First-principles data

compound, system, functional, remark, stable charge state across the 4H-SiC band gap [e]
C on Si's site near the interface of SiO2 on the polar faces of 4H-SiC, "5.8 Å into the 4H-SiC from interface 1, the Si face, (0001), of 4H-SiC against SiO2, at a site bonded to 4 C", TASK, one site in one model; shallow levels aren't counted, 0.00